HSE06 on r2SCAN geometries run on amorphous InGaZnO4 with a low mass density of 5.53 g cm⁻³, O atom (bonded to 2 In, 1 Ga and 1 Zn; 3.98 Å from the defect) at an O vacancy (charge +2; the missing O was bonded to 3 In and 1 Ga; nearest metals Ga at 2.1 Å, In at 2.4 Å, In at 2.4 Å, In at 2.6 Å and In at 3.1 Å) (remark: such values missed their lab check; a learned potential made the glass) finished: C_Q(¹⁷O) = 2.88 MHz